Crystal, Symmetry, System, Method, Remark, Result
clean (111) surface of Cu₂O, -, "C atom (bonded to 2 H, O and C) of intact adsorbed EtOH, at a coverage of 0.81/nm²", PBEsol ΔSCF on r2SCAN+rVV10 geometries, "its lab check passed, but had no case like this; another termination may be more stable; the surface is metastable, as it has a lower form; includes a rearrangement of the slab; less sure, as electrons probably drifted into a level that the hole pulls down", "core-level C 1s binding energy (from the vacuum level of the adsorbate-free surface, calibrated to one measured line) 292.06 eV"
sinoite (Si₂N₂O), -, "complex formed by a B-for-Si substitution and N on the O site, charge 0, spin 1, about C1 symmetry, nucleus: N with 3 Si at 1.71 to 1.73 Å, 2.79 Å from the atom with the most spin", r2SCAN on HSE06 geometries, -, quadrupole coupling eQVzz/h of ¹⁴N -2.03 MHz; net spin on the atom (in its Voronoi cell) 0.045 electrons
cubic BN, -, "complex formed by a Si-for-B substitution and a Si-for-B substitution, charge +1, spin 1/2, about C2v symmetry, nucleus: N with 4 B at 1.57 to 1.58 Å, 2.93 Å from the atom with the most spin", HSE06, -, net p spin on the atom (in its PAW sphere) 0.006 electrons
the reaction HI* → H* + I* on Ir(111) precovered with 1.9 (Cp) per nm², -, 1.61 nm² cell, rev-vdW-DF2, "this method missed its lab check on clean surfaces' barriers; the layer rearranges into a lower form than its reference; the layer has a lower arrangement that the search missed; counts from the reactant's rearranged layer; the top may be too high, as its layer is in a higher form than the reactant's; the saddle is mainly another motion than the bond's breaking", activation barrier from the adsorbed reactant 0.18 eV
TiSi₂, No. 180, "C40-type, [0001] tensile loading, transverse and shear stresses relaxed", RPBE, -, true tensile stress (at 1% tensile strain) 3.53 GPa; true tensile stress (at 2.5% tensile strain) 8.42 GPa; true tensile stress (at 5% tensile strain) 15.4 GPa; true tensile stress (at 7.5% tensile strain) 21.0 GPa; true tensile stress (at 10% tensile strain) 25.3 GPa
a-InGaZnO (In:Ga:Zn = 2:1:1), -, "In atom (bonded to 5 O; 3.22 Å from the defect) at an O vacancy holding one H (charge -1; as H on metal; the missing O was bonded to 1 In, 2 Ga and 1 Zn; nearest metals Ga at 1.6 Å, Ga at 1.6 Å, Zn at 2.1 Å, In at 2.1 Å and In at 3.7 Å)", r2SCAN, "such values missed their lab check, which had only other elements; a learned potential made the glass; it may ionize in a larger cell; metals trap two of the electrons, and in HSE06 such forms are almost never as stable as charge +1", quadrupole coupling C_Q of ¹¹⁵In -158 MHz; field-gradient asymmetry η 0.60
(111) face of bare platinum, -, "ordered monolayer of the phosphonic acid C10H6F17O3P (R-PO(OH)2 → RPO3* + H2, R = 1H,1H,2H,2H-perfluorodecyl), grafting density 3.75 molecules/nm², 1 per simulation cell", rev-vdW-DF2, not checked against measurements, "reaction energy per molecule (from the uncoated surface and the gas, negative if favourable) -0.44 eV; reaction energy per area (from the uncoated surface and the gas, negative if favourable) -1.6 eV/nm²; work function of the uncoated surface 5.99 eV"
"p(2×1)-O/Mo(110) (0.5 ML, threefold hollow)", -, "O atom (bonded to C and Si; one of 2 alike) of intact adsorbed Si(OEt)4, at a coverage of 0.89/nm²", PBEsol ΔSCF on r2SCAN+rVV10 geometries, "its lab check passed, but had no case like this; at best metastable, as a reacted form is lower; the hole is probably overscreened in this small cell", "core-level O 1s binding energy (from the Fermi level, calibrated to one measured line) 532.73 eV"
bare Pnma-NiSi(010) (shortest cell edge along b), -, "F atom (bonded to S; one of 3 alike) of intact adsorbed SF4, at a coverage of 0.89/nm²", r2SCAN ΔSCF on r2SCAN+rVV10 geometries, "its lab check passed, but had no case like this; the thin slab distorts; the surface is metastable, as it has a lower form; at best metastable, as a reacted form is lower", "core-level F 1s binding energy (from the Fermi level, calibrated to one measured line) 685.08 eV"
a-InGaZnO (In:Ga:Zn = 5:1:3), -, "Zn atom (bonded to 4 O; 3.11 Å from the defect) at interstitial H (charge -1; as a hydroxyl; nearest metals Zn at 2.4 Å, Zn at 2.5 Å, In at 2.7 Å, In at 3.0 Å and Zn at 3.1 Å)", HSE06 on r2SCAN geometries, "such values missed their lab check; a learned potential made the glass; it may ionize in a larger cell; metals trap two of the electrons, and in HSE06 such forms are almost never as stable as charge +1", quadrupole coupling C_Q of ⁶⁷Zn 15.3 MHz
dissociation of adsorbed HCOOH to adsorbed CHOH and O on Rh(111) with 1.9 preadsorbed acetylacetonate ligands per nm², -, "1.57 nm² cell, acac: acetylacetonate", harmonic transition-state theory on optB88-vdW//rev-vdW-DF2, "the same calculation in rev-vdW-DF2 missed its lab check on clean surfaces' barriers; the barrier may be too high, as the path starts above the reactants' lowest state", "log10 of the forward rate constant in s⁻¹ (200 °C) 0.6; log10 of the forward rate constant in s⁻¹ (300 °C) 2.6; log10 of the forward rate constant in s⁻¹ (400 °C) 4.1; log10 of the backward rate constant in s⁻¹ (300 °C, per site at unit coverages) 5.6; log10 of the reaction probability per collision from the gas (300 °C, if the layer doesn't block it) -6.7"
amorphous In-Ga-Zn oxide (In:Ga:Zn = 3:1:2), -, "O atom (bonded to 2 In, 1 Ga and 1 Zn; to 3 In and 1 Ga without the defect; 2.16 Å from the defect) at an O vacancy with one H 3.6 Å away (charge -1; as H on metal; the missing O was bonded to 3 In and 1 Ga; the metals nearest to the vacant site are Zn at 1.5 Å, Ga at 1.6 Å, In at 2.5 Å, Zn at 2.8 Å and Zn at 3.5 Å)", r2SCAN, "such values missed their lab check; a learned potential made the glass; it may ionize in a larger cell; metals trap two of the electrons, and in HSE06 such forms are almost never as stable as charge +1", quadrupole coupling C_Q of ¹⁷O 3.54 MHz; field-gradient asymmetry η 0.52